First-principles data

| Formula | Symmetry | System | Functional | Remark | Result |
|---|---|---|---|---|---|
| gas-phase dissociation MoO2MeCl → Mo(O)MeCl + O | - | - | PBE0-D3(BJ)//ωB97X-D3(BJ) | not checked against measurements | bond dissociation energy at 0 K 6.20 eV |
| the gas-phase dissociative electron attachment e⁻ + MeNHNH2 → CH3NNH2 + H⁻ | - | parent molecule: methylhydrazine | r2SCAN-D4//ωB97X-D3(BJ) | not checked against measurements | thermochemical threshold energy at 0 K 2.38 eV |
| reaction Ir(C2H4)2(Cp)* + O* → Ir(C2H4)2* + cyclo[CH(O)CHCHCHCH]* on Ir(111) | - | - | rev-vdW-DF2 | this method puts whole depositions too far uphill | reaction energy (each species adsorbed separately) -2.30 eV |
| He–Pb pair (neutral atoms, isolated) | - | lowest electronic state found, relative to the separate atoms | scalar-relativistic r2SCAN | not checked against measurements; lacks spin-orbit coupling, which matters here | interaction energy (1.2 Å apart) 12.11 eV; interaction energy (1.3 Å apart) 8.043 eV; interaction energy (1.4 Å apart) 5.368 eV; interaction energy (1.5 Å apart) 3.594 eV; interaction energy (1.6 Å apart) 2.407 eV; interaction energy (1.8 Å apart) 1.070 eV |
| an isolated pair of neutral Ti and In atoms | - | lowest electronic state found | scalar-relativistic r2SCAN | - | highest occupied orbital energy (0.25 Å apart) -1.82 eV; highest occupied orbital energy (0.3 Å apart) -3.29 eV; highest occupied orbital energy (0.35 Å apart) -4.43 eV; highest occupied orbital energy (0.4 Å apart) -4.29 eV; highest occupied orbital energy (0.45 Å apart) -3.97 eV; highest occupied orbital energy (0.5 Å apart) -3.69 eV |
| hydrogenated amorphous silicon carbide (a-SiC:H, 42 at.% H, Si40C44H60 cell) | - | reaction Si-C + H2O → Si-OH + H-C of one molecule with one Si-C bond, at one 1.88 Å bond picked as typical, with the attacked Si bonded to 4 C, and the leaving C to 2 H and 2 Si at angles of 107°, 108° and 111° to the bond | transition-state theory on r2SCAN+rVV10 | not checked against measurements; the glass is a bond-switching model; may be several orders of magnitude too high; no tunnelling or back reaction | log10 of the rate constant in s⁻¹ (once the molecule is beside the bond, 25 °C) -36.6; log10 of the rate per bond in s⁻¹ (in equilibrium with the gas at 1 bar, 25 °C) -36.8 |
| reaction InH(NH2)2⁺(g) → In(NH2)2⁺(g) + H(g) | - | - | ωB97M-V//ωB97X-D3(BJ) | not checked against measurements | dissociation energy at 0 K 1.28 eV |
| F⁻-mediated splitting of SiH2(GeH3)-GeH3 (SiGe model cluster) at its Si–Ge bond under aqueous conditions | - | 3 further explicit waters, etchant at 1 mol/L, associative path | LC-ωPBE-D3(BJ)/SMD//B3LYP-D4 | this method missed its lab check; the change with temperature is unreliable; ωB97M-V's barriers for Ge and SiGe are far above those from measured etch rates | log10 of the Eyring rate per bond in s⁻¹ (80 °C, 1 mol/L of etchant) -3.6 |
| dissociative electron attachment to gas-phase CF3SF5 giving SF5CF2⁻ (a weakly bound complex of fragments) + F | - | parent molecule: trifluoromethylsulfur pentafluoride | ωB97M-V//ωB97X-D3(BJ) | not checked against measurements | thermochemical threshold energy at 0 K 2.11 eV |
| free-standing (101) slab of tetragonal (P42/nmc) HfO2 with 5 cation layers | - | indexed on a 3.6 × 3.6 × 5.2 Å cell, with 2 H2O taken up on each face per 45 Å² cell | PBEsol on r2SCAN+rVV10 geometries | not checked against measurements; it may have no barrier to the lower form; only metastable | energy relative to the bulk monoclinic (P21/c) phase and free H2O at 0 K 187.3 meV per cation |
| surface reaction CH3N_ads → CH2N_ads + H_ads on RhAl(110), Al/Rh termination | - | - | harmonic transition-state theory on RPBE//rev-vdW-DF2 | - | log10 of the forward rate constant in s⁻¹ (200 °C) 2.8; log10 of the forward rate constant in s⁻¹ (300 °C) 4.5; log10 of the forward rate constant in s⁻¹ (400 °C) 5.7; log10 of the backward rate constant in s⁻¹ (300 °C, per site at unit coverages) 5.6 |
| rutile (titanium dioxide) | - | Ta in an interstitial position (Ta_i) | HSE06 | a lower state may be missing; spin-orbit coupling matters here, and is left out; a less sure level; less sure for a partly filled d or f shell; an unsure finite-size correction; the host's gap is unsure; the guest may have taken a host atom's site; this method missed its lab check | transition level above valence band (+5/+4) 3.12 eV; transition level below conduction band (+5/+4) 0.29 eV |
| clean Si(100)-p(2×2) with buckled dimers | - | C atom (bonded to 3 H and C; one of 4 alike) of intact adsorbed SiH3(NiPr2), coverage 0.85 per nm² | HSE06 ΔSCF on r2SCAN+rVV10 geometries | not checked against measurements; at best metastable, as a reacted form is lower | core-level C 1s binding-energy shift (relative to C bonded to 3 H and C in gaseous SiH3(NiPr2)) -0.32 eV |
| beta-gallium oxide | - | Fe in an interstitial position (Fe_i), in the lowest form on its migration path | PBEsol | a rival form or path lies close; the supercell may bias an open shell's anisotropy; not checked against measurements | lowest principal value of the elastic dipole (positive if it expands the crystal) (charge +3, Fermi level at the valence band top) 13.3 eV; middle principal value of the elastic dipole (positive if it expands the crystal) (charge +3, Fermi level at the valence band top) 15.5 eV; highest principal value of the elastic dipole (positive if it expands the crystal) (charge +3, Fermi level at the valence band top) 22.8 eV |
| CH2CNC* on Ru(0001) | - | - | rev-vdW-DF2 | this method missed its lab check | formation energy (against CH4(g), NH3(g) and H2(g)) 3.73 eV |
| a-SiO2 (4.1 OH/nm²) | - | GaCl3 adsorbed, 1.45 nm² cell | transition-state theory on ωB97M-V//r2SCAN+rVV10 | not checked against measurements; one patch of a glass that a learned potential made; the slab has a lower form | Arrhenius activation energy of molecular desorption (250 °C) 1.23 eV; log10 of the rate constant of molecular desorption in s⁻¹ (150 °C) 2.2; log10 of the rate constant of molecular desorption in s⁻¹ (250 °C) 5.1; log10 of the rate constant of molecular desorption in s⁻¹ (350 °C) 7.0; log10 of the rate constant of molecular desorption in s⁻¹ (450 °C) 8.3 |
| amorphous HfO2 capacitor with TiN(001) electrodes and 5.2 excess O atoms per nm² | - | O atom (bonded to 1 B at 1.38 Å and 2 Hf at 2.15 to 2.26 Å; bonded to the added B; 3.5 Å into the amorphous HfO2 from the electrode's outer plane) at interstitial B (2.4 Å into the amorphous HfO2 from the electrode's outer plane) in a stack | PBEsol ΔSCF on r2SCAN geometries | atoms' shifts narrowly missed their lab check; one small model of the interface; the stack has a lower, rebuilt form; includes a wider rearrangement of the stack | core-level O 1s binding-energy shift (relative to the same atom without the defect) 1.28 eV; initial-state part of the O 1s shift (relative to the same atom without the defect) 0.82 eV; final-state (screening) part of the O 1s shift (relative to the same atom without the defect) 0.46 eV |
| the reaction MoHCl3* → MoCl3* + H* on Mo(110) | - | - | r2SCAN+rVV10//rev-vdW-DF2 | the same calculation in rev-vdW-DF2 missed its lab check; further bonds break past the saddle | activation barrier from the adsorbed reactant 0.65 eV |
| gaseous Fe(CO)3 | - | name: tricarbonyliron | binary-encounter-Bethe (BEB) theory on Hartree-Fock orbitals with an ωB97M-V threshold | not checked against measurements; Hartree-Fock's electronic state may differ from DFT's | peak total electron-impact ionization cross section 10.5 Å²; electron energy at the peak of the ionization cross section 100 eV |
| the reaction CHOH* → CH* + OH* on Cu(111) | - | - | harmonic transition-state theory on r2SCAN+rVV10//rev-vdW-DF2 | the same calculation in rev-vdW-DF2 missed its lab check on barriers | log10 of the forward rate constant in s⁻¹ (200 °C) 4.4; log10 of the forward rate constant in s⁻¹ (300 °C) 5.9; log10 of the forward rate constant in s⁻¹ (400 °C) 6.9; log10 of the backward rate constant in s⁻¹ (300 °C, per site at unit coverages) 1.7 |
| non-crystalline Al2O3 with 7.2 OH groups per square nanometre and Ru(CO)3(tmm·H) grafted onto O by reaction of Ru(tmm)(CO)3 with a surface O-H group | - | reaction Ru(CO)3(tmm·H)* + H2 → Ru(CO)2(tmm·H)(H2)* + CO, 1.11 nm² cell | optB88-vdW//r2SCAN+rVV10 | not checked against measurements; a higher saddle may lie on the way; a lower path may exist; one patch of a glass that a learned potential made; the ligand could probably leave far faster unaided; the precursor's own reaction is doubtful; the saddle covers only part of the step; the saddle may be that of another motion; the slab has a lower form | activation barrier (from the adsorbed state) 1.39 eV; transition-state energy (relative to the separated reactants) 1.23 eV |
| polar orthorhombic (Pca21) HfO2 with Sr on 3.12% of the cation sites and compensating vacancies on 1.56% of the O sites | - | (111) film at +2% biaxial strain, one quasi-random Hf31SrO63 cell, lowest unconstrained path found for polarization reversal in 32 formula units | r2SCAN+rVV10 | - | volume per cation site (at the transition state) 33.94 Å³; computed band gap (at the transition state) 4.5 eV |
| amorphous In2O3 | - | In atom (bonded to 6 O at 2.06 to 2.57 Å), defect-free, quenched sample 3 | r2SCAN with semicore states | such values missed their lab check, which had only other elements; a learned potential made the glass | quadrupole coupling C_Q of ¹¹⁵In -323 MHz |
| B3Nb2 | Cmcm | r2SCAN structure, axes c < a < b | r²SCAN | - | product ρλ of resistivity and mean free path (constant mean free path, along a) 10.8 ×10⁻¹⁶ Ω m²; product ρλ of resistivity and mean free path (constant mean free path, along b) 14.5 ×10⁻¹⁶ Ω m²; product ρλ of resistivity and mean free path (constant mean free path, along c) 8.59 ×10⁻¹⁶ Ω m²; product ρλ of resistivity and mean free path (constant mean free path, from the conductivity's mean over directions) 10.8 ×10⁻¹⁶ Ω m² |
| reaction Ti(N(CH3)2)2Cl* → Ti(N(CH3)2)2* + Cl* on Al-terminated γ-TiAl(110) | - | - | rev-vdW-DF2 | this method puts whole depositions too far uphill | reaction energy (each species adsorbed separately) 0.46 eV |
| φ-AgIn2 | I4/mcm | - | PBEsol | not checked against measurements | electron-phonon coupling constant λ 0.602; transport electron-phonon coupling constant λ_tr (along a) 0.546; transport electron-phonon coupling constant λ_tr (along c) 0.567; logarithmic average phonon energy ω_log 7.96 meV |
| cyclo[CH(SiI3)CHCHCHCH]* → (Cp)* + SiI3* on RhSi(011) (Si termination, structure type MnP, b < a < c) | - | - | rev-vdW-DF2 | a reactant or product has no intact minimum | Si-C distance in the transition state (breaking bond) 2.31 Å; magnitude of the transition state's imaginary frequency (rigid slab) 99 cm-1; net Bader charge on the adsorbate in the transition state -0.67 e; zero-point correction to the forward barrier -0.05 eV |
| H–Si bond scission of SiH* to H* + Si* over Co(0001) | - | - | optB88-vdW//rev-vdW-DF2 | not checked against measurements | reaction energy (each species adsorbed separately) -0.11 eV |
| layer of NH2 adsorbed on the silicon-terminated (021) face of C49-TiSi2 (indexed with a < c < b) | - | 1.36 nm² cell | rev-vdW-DF2 | the surface itself rearranges | work function (14.7 per nm²) 2.27 eV; mean Bader charge per adsorbate (14.7 per nm²) -0.77 e |
| wurtzite Al0.67Sc0.33N with La on 16.7% of the cation sites | - | (0001) film at +2% biaxial strain, one quasi-random Al24Sc16La8N48 cell, single domain | LDA | not checked against measurements | piezoelectric constant e33 2.78 C/m²; piezoelectric constant e31 -0.66 C/m²; piezoelectric constant e15 -0.38 C/m²; piezoelectric constant e31,f of a clamped film -2.60 C/m² |
| the reaction (MeCp)* + O* → cyclo[C(CH2)CHCHCHCH]* + OH* on Rh(211) | - | - | optB88-vdW//rev-vdW-DF2 | the same calculation in rev-vdW-DF2 missed its lab check | activation barrier from the separately adsorbed reactants 1.09 eV |
| polar orthorhombic (Pca21) HfO2 with Al on 6.25% of the cation sites and compensating vacancies on 1.56% of the O sites | - | (001) film at +2% biaxial strain, one quasi-random Hf30Al2O63 cell, uniform polarization reversal with oxygen crossing the cation planes, through Pbcm | r2SCAN+rVV10 | this method missed its lab check; real films switch at far lower fields | intrinsic coercive field from the path's steepest slope (forward) 20.2 MV/cm; intrinsic coercive field from the path's steepest slope (backward) 16.9 MV/cm |